Crystal  Space group  System  Theory  Mean distance from H to 2 Al neighbours (for the defect's H, 80-site cell, one k-point) [Å]
alpha-alumina  R-3c  substitutional La impurity at the Al site neighboring H at an interstitial site, C1 geometry, q = -1  HSE06 at r2SCAN's lattice  1.707